Calculated properties

| Compound | System | Functional | Remark | Result |
|---|---|---|---|---|
| wurtzite GaN with Gd on 33.3% of the cation sites | (0001) film at -1% biaxial strain, one quasi-random Ga32Gd16N48 cell, uniform polarization reversal through the layered hexagonal structure | DFT (LDA) | - | spontaneous polarization (half the charge switched along c) 114.7 μC/cm² |
| orthorhombic Pca2_1 HfO2:La (6.25% of cation sites) with compensating vacancies on 1.56% and additional uncompensated vacancies on 1.56% of the O sites | stress-free, one quasi-random Hf30La2O62 cell, uniform polarization reversal with oxygen crossing the cation planes, through Pbcm | DFT-PBEsol | not checked against measurements; an electronic state is unsure | spontaneous polarization (half the charge switched along c) 70.3 μC/cm² |
| wurtzite AlN co-doped with Ga (12.5% of cation sites) and Gd (12.5% of cation sites) | stress-free, one quasi-random Al36Ga6Gd6N48 cell, uniform polarization reversal through the layered hexagonal structure | r²SCAN+rVV10 | - | spontaneous polarization (half the charge switched along c) 125.6 μC/cm²; mean travel of the anions relative to the cations 1.196 Å; effective charge of an anion over its travel -2.97 e |
| Y-doped wurtzite AlN with Y on 8.33% of cation sites, filling adjacent (0001) planes one after another | stress-free, Al44Y4N48 cell, uniform polarization reversal through the layered hexagonal structure | r²SCAN+rVV10 | - | spontaneous polarization (half the charge switched along c) 129.1 μC/cm²; mean travel of the anions relative to the cations 1.192 Å; effective charge of an anion over its travel -2.95 e |
| wurtzite-type ZnS with magnesium substituted on 25% of the cation sites | stress-free, one quasi-random Zn36Mg12S48 cell, uniform polarization reversal through the layered hexagonal structure | r²SCAN+rVV10 | - | spontaneous polarization (half the charge switched along c) 61.8 μC/cm²; mean travel of the anions relative to the cations 1.567 Å; effective charge of an anion over its travel -1.98 e |
| polar orthorhombic Pca21 phase of HfO2 in which yttrium replaces 12.5% of the cations, filling consecutive cation planes normal to c one at a time, and 3.12% of the oxygen atoms are removed for charge balance | stress-free, Hf28Y4O62 cell, uniform polarization reversal through the tetragonal structure | r²SCAN+rVV10 | a more distorted form of the stress-free polar phase is lower | spontaneous polarization (half the charge switched along c) 40.5 μC/cm²; mean travel of the anions relative to the cations 0.449 Å; effective charge of an anion over its travel -1.96 e |
| wurtzite AlN with O on 6.25% of the anion sites and compensating vacancies on 2.08% of the cation sites | (0001) film at -3% biaxial strain, Al47N45O3 cell, uniform polarization reversal through the layered hexagonal structure | DFT (LDA) | - | spontaneous polarization (half the charge switched along c) 147.2 μC/cm² |
| wurtzite-type AlN with yttrium substituted on 33.3% of the cation sites | (0001) film at -3% biaxial strain, one quasi-random Al32Y16N48 cell, uniform polarization reversal through the layered hexagonal structure | DFT-r2SCAN | - | spontaneous polarization (half the charge switched along c) 122.9 μC/cm² |
| wurtzite Zn0.67Mg0.33O doped with La (8.33% of cation sites), charge-compensated by cation vacancies (4.17% of cation sites) | stress-free, one quasi-random Zn26Mg16La4O48 cell, uniform polarization reversal through the layered hexagonal structure | DFT-PBEsol | not checked against measurements; includes an atom's hop to another site | spontaneous polarization (half the charge switched along c) 80.9 μC/cm² |